Relaxed structures from a DFT study of Sn on Hf's site next to interstitial N in HfO2 (P21/c)

They can include metastable forms and reference structures, such as a clean host or a free molecule. Learned potentials proposed many of the starting structures, and made any amorphous part.

A periodic cell (Hf47NO96Sn, net moment 1 μB), relaxed in r2SCAN:
145
Lattice="-4.2421 10.3633 -5.2226 4.2421 10.3633 5.2226 11.0983 -5.1817 -5.2226" pbc="T T T"
Hf 7.694 7.57 -8.998
O 6.125 6.529 -8.065
O 6.628 3.95 -7.688
O 6.709 9.103 -7.724
O 8.483 1.731 -7.011
O 3.375 6.904 -7.02
N 8.399 6.767 -6.845
Hf 5.117 7.969 -6.763
Hf 5.044 2.771 -6.747
Hf -0.025 7.992 -6.743
Hf 7.309 0.213 -6.31
Hf 2.198 5.398 -6.315
Hf 2.195 10.557 -6.288
Hf 7.354 10.59 -6.321
O 9.237 9.82 -6.161
Sn 7.272 5.15 -6.147
O 9.041 -0.854 -6.039
O 3.915 4.309 -6.025
O 9.075 4.252 -5.973
O -1.195 9.502 -6.016
O 3.912 9.483 -6.038
O 8.315 7.618 -5.827
O 10.859 -3.837 -5.383
O 5.763 6.45 -5.38
O 5.727 1.307 -5.331
O 10.859 1.32 -5.332
O 0.63 6.519 -5.336
O 10.85 6.507 -5.315
O 0.616 11.695 -5.317
O 5.746 11.697 -5.331
O 10.896 11.757 -5.31
O 6.189 3.759 -5.08
O 1.109 9.027 -5.1
O 6.208 9.029 -5.127
O 8.037 0.833 -4.395
O 2.931 6.041 -4.403
O -2.198 11.226 -4.369
O 2.926 11.21 -4.393
O 8.028 11.198 -4.382
O 7.95 5.788 -4.203
Hf 9.771 -0.214 -4.128
Hf 9.798 4.928 -4.078
Hf 4.636 4.966 -4.109
Hf 4.668 10.131 -4.141
Hf -0.459 10.161 -4.116
Hf 9.79 10.195 -4.149
Hf 9.759 15.357 -4.128
Hf 6.954 7.53 -3.774
Hf 6.885 2.33 -3.657
Hf 12.001 2.377 -3.691
Hf 1.762 7.561 -3.697
Hf 11.979 7.554 -3.699
Hf 1.766 12.734 -3.696
Hf 6.858 12.737 -3.709
Hf 12.003 12.755 -3.69
O 8.644 8.635 -3.46
O 8.593 -1.712 -3.418
O 8.646 3.348 -3.42
O 3.478 3.455 -3.403
O -1.626 8.649 -3.4
O 3.484 8.627 -3.425
O -1.652 13.783 -3.376
O 3.493 13.811 -3.436
O 8.601 13.803 -3.437
O 5.309 6.448 -2.751
O 5.297 1.241 -2.706
O 10.431 1.239 -2.715
O 0.197 6.437 -2.725
O 10.41 6.44 -2.711
O 0.181 11.637 -2.702
O 5.29 11.617 -2.728
O 10.416 11.64 -2.723
O 5.298 16.8 -2.722
O 5.788 -1.264 -2.493
O 0.686 3.933 -2.504
O 5.791 3.92 -2.485
O 10.912 3.933 -2.49
O 0.688 9.114 -2.494
O 5.811 9.101 -2.522
O 10.922 9.121 -2.498
O 0.696 14.305 -2.496
O 5.799 14.29 -2.503
O 2.498 1.725 -1.788
O 7.604 1.72 -1.759
O 12.674 1.841 -1.757
O 2.506 6.904 -1.79
O 12.716 6.926 -1.798
O 7.602 6.957 -1.795
O 2.492 12.106 -1.785
O 7.583 12.089 -1.801
O 2.498 17.277 -1.802
Hf -0.899 2.815 -1.551
Hf 4.228 2.802 -1.506
Hf 9.341 2.791 -1.51
Hf -0.865 7.965 -1.518
Hf 4.242 7.985 -1.539
Hf 9.337 8.001 -1.525
Hf -0.866 13.225 -1.499
Hf 4.223 13.172 -1.526
Hf 1.326 0.213 -1.09
Hf 1.336 5.398 -1.087
Hf 6.451 5.414 -1.11
Hf 11.548 5.41 -1.081
Hf 1.326 10.584 -1.079
Hf 6.423 10.562 -1.1
Hf 1.326 15.781 -1.083
O 3.036 4.297 -0.781
O 8.174 4.332 -0.835
O 13.294 4.367 -0.824
O 3.062 9.507 -0.826
O 8.167 9.516 -0.824
O 3.056 14.7 -0.823
O 4.86 6.504 -0.117
O 9.969 6.526 -0.11
O 4.866 11.695 -0.12
O 0.24 3.844 0.095
O 5.357 3.844 0.12
O 10.473 3.852 0.112
O 0.272 9.015 0.12
O 5.367 9.021 0.104
O 10.471 9.024 0.114
O 0.265 14.21 0.121
O 5.362 14.205 0.109
O 0.246 19.423 0.138
O 2.054 6.022 0.844
O 7.173 6.043 0.806
O 12.269 6.047 0.814
O 2.064 11.219 0.824
O 7.173 11.225 0.811
O 2.076 16.422 0.822
Hf 3.782 4.951 1.111
Hf 8.898 4.971 1.082
Hf 3.79 10.147 1.079
Hf 8.894 10.144 1.087
Hf 3.794 15.329 1.08
Hf 5.997 7.549 1.518
Hf 11.11 7.564 1.531
Hf 6.003 12.731 1.522
O 2.634 8.625 1.787
O 7.72 8.633 1.799
O 2.618 13.814 1.779
O 4.424 6.447 2.505
O 4.435 11.621 2.482
O 4.93 9.114 2.727
Hf 3.35 8.013 3.712
